According to HSE06 on r2SCAN geometries, a Ga atom (bonded to 4 O at 1.85 to 1.88 Å) (the lower in coupling of 2 such) in amorphous InGaZnO4 of low density (4.75 g/cm³) (defect-free, quenched sample 6) (remark: such values missed their lab check; a learned potential made the glass) has a gallium-71 quadrupolar coupling C_Q of 10.4 MHz.
According to r2SCAN, a Ga atom (bonded to 5 O; 3.82 Å from the defect) at interstitial H (charge -1; as H on metal; nearest metals Zn at 1.7 Å, Zn at 1.7 Å, Zn at 2.7 Å, In at 2.9 Å and Zn at 3.0 Å) in amorphous In-Ga-Zn-O (In:Ga:Zn = 1:1:2) (remark: such values missed their lab check; a learned potential made the glass; usually not the lowest form at this charge) has a gallium-71 quadrupolar coupling C_Q of 8.9 MHz and an electric-field-gradient (EFG) asymmetry η of 0.58.
At the HSE06 on r2SCAN geometries level, a Ga atom (bonded to 4 O; 2.77 Å from the defect) at interstitial H (charge +1; as a hydroxyl; nearest metals Ga at 2.5 Å, Ga at 2.5 Å, Ga at 2.7 Å, Ga at 2.8 Å and Ga at 3.1 Å) in amorphous oxide of In and Ga in the atomic ratio 1:5 (remark: such values missed their lab check; a learned potential made the glass) shows a gallium-71 quadrupolar coupling C_Q of -14.9 MHz.
According to LAK on r2SCAN geometries, a Ga atom (bonded to 5 O; 2.40 Å from the defect) at an O vacancy holding one H (charge +1; as H on metal; the missing O was bonded to 3 Ga; nearest metals Ga at 1.8 Å, Ga at 1.9 Å, Ga at 2.4 Å, Ga at 3.3 Å and Ga at 3.6 Å) in amorphous form of Ga2O3 (remark: such values missed their lab check; a learned potential made the glass) has a gallium-71 quadrupolar coupling C_Q of 7.2 MHz.
According to LAK on r2SCAN geometries, a Ga atom (with a share of the trapped electrons; neighbours O at 1.92, 1.93 and 1.99 Å; nearest metal In at 2.96 Å; 1.58 Å from the defect) at an O vacancy (charge 0; the missing O was bonded to 2 In and 1 Ga; nearest metals Ga at 1.6 Å, In at 1.9 Å, In at 2.6 Å, In at 3.5 Å and In at 3.7 Å) in amorphous In-Ga-Zn-O (In:Ga:Zn = 3:1:1) (remark: such values missed their lab check; a learned potential made the glass; it may ionize in a larger cell) has a gallium-71 quadrupolar coupling C_Q of 14.6 MHz and an electric-field-gradient (EFG) asymmetry η of 0.77.
At the HSE06 on r2SCAN geometries level, a Ga atom (with a share of the trapped electrons; neighbours O at 1.84, 1.85 and 1.92 Å; nearest metal Ga at 2.51 Å; 1.55 Å from the defect) at an O vacancy (charge 0; the missing O was bonded to 1 In and 3 Ga; nearest metals Ga at 1.4 Å, Ga at 1.5 Å, Ga at 2.4 Å, In at 2.4 Å and Ga at 3.2 Å) in amorphous In-Ga-Zn-O (In:Ga:Zn = 1:3:2) (remark: such values missed their lab check; a learned potential made the glass) shows a gallium-71 quadrupolar coupling C_Q of 16.3 MHz and an electric-field-gradient (EFG) asymmetry η of 0.18.
According to HSE06 on r2SCAN geometries, a Ga atom (bonded to 4 O; 3.11 Å from the defect) at an O vacancy (charge +2; the missing O was bonded to 4 Zn; nearest metals Zn at 2.2 Å, Zn at 2.6 Å, Zn at 3.0 Å, Ga at 3.1 Å and Zn at 3.2 Å) in amorphous Ga-Zn oxide (Ga:Zn = 1:2) (remark: such values missed their lab check; a learned potential made the glass) has a gallium-71 quadrupolar coupling C_Q of 19.2 MHz.
At the LAK on r2SCAN geometries level, a Ga atom (bonded to 4 O at 1.82 to 1.90 Å) in amorphous In-Ga-Zn-O (In:Ga:Zn = 3:2:1) (no defects, quench #1) (remark: such values missed their lab check; a learned potential made the glass) shows a gallium-71 quadrupolar coupling C_Q of -16.0 MHz.
At the HSE06 on r2SCAN geometries level, a Ga atom (bonded to 4 O; 3.63 Å from the defect) at interstitial H (charge -1; as H on metal; nearest metals Zn at 1.6 Å, Zn at 1.9 Å, Zn at 2.8 Å, Zn at 3.0 Å and In at 3.1 Å) in amorphous In-Ga-Zn-O (In:Ga:Zn = 2:1:3) (remark: such values missed their lab check; a learned potential made the glass; the structure isn't a minimum in HSE06; usually not the lowest form at this charge) shows a gallium-71 quadrupolar coupling C_Q of 16.7 MHz.
According to HSE06 on r2SCAN geometries, a Ga atom (with a share of the trapped electrons; neighbours O at 1.86, 1.87 and 1.88 Å; nearest metal Ga at 2.51 Å; 1.59 Å from the defect) at an O vacancy (charge 0; the missing O was bonded to 2 Ga and 2 Zn; nearest metals Ga at 1.4 Å, Ga at 1.6 Å, Zn at 2.3 Å, Zn at 2.8 Å and Zn at 2.9 Å) in amorphous oxide of Ga and Zn in the atomic ratio 1:1 (remark: such values missed their lab check; a learned potential made the glass) has a gallium-71 quadrupolar coupling C_Q of 16.9 MHz and an electric-field-gradient (EFG) asymmetry η of 0.78.
At the LAK on r2SCAN geometries level, a Ga atom (bonded to 4 O; 3.56 Å from the defect) at interstitial H (charge -1; as H on metal; nearest metals Zn at 1.6 Å, Ga at 2.6 Å, Ga at 2.7 Å, Ga at 3.1 Å and Ga at 3.1 Å) in amorphous In-Ga-Zn-O (In:Ga:Zn = 2:3:1) (remark: such values missed their lab check; a learned potential made the glass; usually not the lowest form at this charge) shows a gallium-71 quadrupolar coupling C_Q of -19.9 MHz.
At the r2SCAN level, a Ga atom (bonded to 4 O; 3.01 Å from the defect) at an O vacancy holding two H (charge +2; as one H on metal and a hydroxyl; the missing O was bonded to 1 In, 1 Ga and 1 Zn; nearest metals Ga at 1.8 Å, Zn at 2.1 Å, In at 2.1 Å, Ga at 3.0 Å and Zn at 3.6 Å) in amorphous In-Ga-Zn oxide (In:Ga:Zn = 2:1:1) (remark: such values missed their lab check; a learned potential made the glass; includes a lasting rearrangement of the glass) shows a gallium-71 quadrupolar coupling C_Q of 24.7 MHz and an electric-field-gradient (EFG) asymmetry η of 0.33.